LAK + Boltzmann transport with a constant mean free path gives Pb2P3O10 [Cm, no. 8] (structure optimized with r2SCAN, axes chosen so that b > a > c) (remark: not checked against measurements) a transverse orbital magnetoresistance Δρ/ρ at Bλ = 100 T nm (averaged over three axes) of 1.3 %, a transverse orbital magnetoresistance Δρ/ρ at Bλ = 1000 T nm (averaged over three axes) of 34 %, a relative resistivity change from orbital motion in a longitudinal magnetic field, averaged over three axes at Bℓ = 100 T nm of 0.48 % and a relative resistivity change from orbital motion in a longitudinal magnetic field, averaged over three axes at Bℓ = 1000 T nm of 14 %.
ωB97X-D3(BJ) gives the transition-state structure for vapor-phase formation of HOSiH2OSiH2OSiH2F from HF and cyclo-(OSiH2OSiH2OSiH2) (singlet path; second reactant: a molecular model of a siloxane ring of three Si; surface modeled: silica) an interatomic distance R(Si-F) of the incipient bond of 1.93 Å and a Mayer bond index for the forming Si-F bond of 0.58.
r²SCAN predicts that interstitial C in wurtzite AlN [P63mc] (net spin 1 μB at charge -1 and 0 μB at charge -2, in a metastable form at charge -1) (remark: such values missed their lab check) has a PL FWHM (0 K, hole capture, initial charge -2) of 0.58 eV.
r2SCAN+rVV10 predicts that the reaction [C2H3O2]* + Hf(NMe2)4 → NMe2* + [C2H3O2]Hf(NMe2)3* (Hf(NMe2)4 = tetrakis(dimethylamido)hafnium) at a full inhibitor layer of acetic acid (bound by AcOH → C2H3O2* + ½ H2; 7.6 per nm²), less one molecule per cell, on Ru(0001) (clean surface) (lateral cell area: 1.57 nm²) has a Bader charge of the reacting Ru atom at the transition state of 0.10 e, a Bader charge of the reacting O atom at the transition state of -1.29 e, a Bader charge of the reacting Hf atom at the transition state of 2.47 e and a Bader charge of the reacting N atom at the transition state of -1.11 e.
r2SCAN+rVV10 on rescaled PBEsol geometries predicts that cleavage through a sheet of interstitial H in the (0001) plane of Co [P63/mmc] (4.78 H per nm² or 1 per 4 primitive cells of the plane, neutral cell, cut between atomic planes 1.98 Å apart) (remark: not checked against measurements) has a relaxed W_sep (total for the two surfaces) of 4.56 J/m².
ωB97M-V//r2SCAN+rVV10 gives the reaction Hf(NEtMe)4 → HfC12H32N4(H)* (in which the surface's O-H bond parts, with what it took from the surface in brackets; Hf(NEtMe)4 = tetrakis(ethylmethylamido)hafnium) at a full inhibitor layer of trimethoxy(propyl)silane (bound by Si(nPr)(OMe)3 + H* → SiC5H13O2* + CH4O; 2.5 per nm²) on OH-terminated amorphous HfO2 (6.7 OH nm⁻²) (lateral cell area: 1.19 nm²) (remark: not checked against measurements; one patch of a glass that a learned potential made; other bonds change too) a reaction energy from the separated reactants to the adsorbed products of -0.05 eV.
HSE gives the tungsten interstitial in cuprite Cu2O (remark: this charge state isn't settled) a nearest-neighbour W–O distance, charge state +1 of 1.84 Å and a nearest-neighbour W–O distance, charge state 0 of 1.81 Å.
r2SCAN+rVV10 gives the reaction Si-O + HF → Si-F + H-O of one molecule with one Si-O bond in hydrogen-free silicon oxycarbide glass with 9 atomic percent carbon (simulated as Si42C10O64) (product of attack on a representative 1.63 Å Si–O bond, attacked Si initially coordinated by 4 O, leaving O by 2 Si at 134° to that bond) (remark: the glass is a bond-switching model; the attacked bond doesn't fully break) a Bader effective charge of the Si being attacked of 3.28 e, a Bader charge q(O) of the leaving atom of -1.52 e, a QTAIM charge of the molecule's F atom of -0.86 e and an atoms-in-molecules (AIM) net charge of the transferred hydrogen of 0.69 e.
a collision-limit estimate on ωB97M-V//PBE0-D3(BJ) gives the gas-phase reaction Ba(tfac)2 → Ba(tfac) + tfac (tfac: trifluoroacetylacetonato) (remark: not checked against measurements) an upper limit of log10 k∞ (k∞ in s⁻¹) at 200 °C of -35.2, an upper limit of log10 k∞ (k∞ in s⁻¹) at 300 °C of -25.5 and an upper limit of log10 k∞ (k∞ in s⁻¹) at 400 °C of -18.7.
PBE0-D3(BJ)//ωB97X-D3(BJ) predicts that the gas-phase dissociative ionization e⁻ + AlCl(OiPr) → AlCl⁺ + OiPr + 2 e⁻ (remark: not checked against measurements) has a reaction threshold energy from thermochemistry at 0 K of 11.97 eV.
r2SCAN+rVV10 gives EtNH2 adsorbed on bare Ir(111) (associative (non-dissociative) adsorption at 0.98 nm⁻²) a deformation energy of the surface of 0.07 eV, an adsorbate preparation energy of 0.03 eV, an interaction term of the adsorption energy, with adsorbate and surface in their deformed geometries of -1.83 eV and a non-local dispersion part of the adsorption energy of -0.35 eV.
r2SCAN+rVV10 gives a gain peak (mostly the Si-H stretch of SiH3 bonded to Si) in the infrared difference spectrum (after less before, reacting groups only, field normal to the surface, 20 cm-1 line width) of the step Si2H6(g) → Si2H5* + H* (at neighbouring atoms of two dimers in one row (bare Ge and bare Ge)) on clean Ge(001)-2×1 (2.6 nm² cell) (remark: the product may have lower forms) a harmonic frequency of 2137 cm⁻¹.